First-principles data

[HSE06] CuCa2O3 in Immm, orthorhombic, at 20 GPa: density of states N(E) averaged over approximately EF ± 0.2 eV = 0.081 states/eV per atom
[PBEsol] NiSi in P2_1/c, monoclinic: density of states N(E) averaged over approximately EF ± 0.2 eV = 0.439 states/eV per atom
[r2SCAN+SOC] Bi4TiZrRb4 in I222, orthorhombic: cell volume per atom = 44.2 Å³ per atom
[PBEsol] CoIrLu2 in P4/mmm, tetragonal, at 10 GPa: cell volume per atom = 16.5 Å³ per atom
[vdW-DF-cx] Ta2B in I4/mcm, tetragonal, +3% uniaxial strain along [100]: density of states N(E) averaged over approximately EF ± 0.2 eV = 0.480 states/eV per atom
[HSE06] Cu2ZnBaP2 in P-3m1, trigonal (remark: doubtful): calculated band-gap energy = 0.24 eV
[PBEsol] CuLa2P2O in C2/m, monoclinic, -1.5% biaxial strain in the (001) plane: density of states N(E) averaged over approximately EF ± 0.4 eV = 0.154 states/eV per atom, energy relative to the unstrained structure = 6.118 meV/atom, avg. in-plane stress (+ = tension) = -3.280 GPa
[HSE06] Ni9ZnP2 in P4/mmm: cell volume per atom = 10.5 Å³ per atom
[PBE0-1/3] murdochite-type MnMg6O8, +0.5% uniaxial strain along [001]: magnetic moment per atom = 0.20 μB per atom
[PBEsol] Ti6GaSi in P-6m2: cell volume per atom = 15.4 Å³ per atom
[HSE06+D3(BJ)] C6HBr2N3O6 in C2: calculated smallest direct gap = 3.760 eV
[PET-OMat-S (machine-learned potential)] MgNi2AgSc4 in R-3m, rhombohedral (remark: without LO-TO splitting): highest Γ-point phonon frequency = 300 cm⁻¹
[rev-vdW-DF2] PdRhTi6 in Pm-3, cubic (remark: doubtful: the average over energy may be far from the value at the Fermi level itself, and can even change the other way): density of states N(E) averaged over approximately EF ± 0.2 eV = 1.458 states/eV per atom
[r2SCAN-L] Au4NiY in F-43m, cubic: enthalpy of formation = -0.19 eV per atom
[mBJ] TaAlCa2O6 in Fm-3m, cubic: conduction-band effective mass = 0.92 m_e
[r2SCAN] Mo2NbTa3 in P4/mmm, tetragonal: cell volume per atom = 17.1 Å³ per atom
[DD-r2SCANH] GdOH in R-3m, +3% biaxial strain in the (0001) plane: maximum local spin moment = 6.802 μB
[optB88-vdW] Fe11Si5 in Pm-3m, cubic: density of states N(E) averaged over approximately EF ± 0.4 eV = 0.788 states/eV per atom, near-EF spin polarization = 36.89 %, maximum local spin moment = 2.589 μB
[r2SCAN+D3(BJ)] Xe in P6_3/mmc, hexagonal: conduction-band effective mass = 0.40 m_e
[OFR2] Al2CuMo in P4/mmm, tetragonal: R at 589 nm = 46.14 %, refractive index at 589 nm = 3.231, extinction coefficient at 589 nm = 2.468, refractive index at 193 nm = 2.002, extinction coefficient at 193 nm = 2.464
[r2SCAN] RuTa7 in I4/mmm, tetragonal: cell volume per atom = 17.3 Å³ per atom
[SevenNet-l3i5 (machine-learned potential)] Ca2Ag7AuP4 in Pm, -2.4% biaxial strain in the (001) plane: energy relative to the unstrained structure = 6.905 meV/atom, avg. in-plane stress (+ = tension) = -2.474 GPa
[r2SCAN] NbTi3C2N2 in R-3m, rhombohedral, at 3 GPa: a-axis lattice constant = 3.050 Å, lattice constant c = 29.90 Å, density ρ = 5.968 g/cm^3, average nearest-neighbor distance ⟨dNN⟩ = 2.138 Å, shortest Ti nearest-neighbour distance = 2.128 Å, maximum first-shell Ti–neighbour separation r_max = 2.167 Å
[rev-vdW-DF2] Sn2PdPt3Y2 in P3m1, trigonal, on the lattice of Y2Pt3PdGa2: density of states N(E) averaged over approximately EF ± 0.2 eV = 0.424 states/eV per atom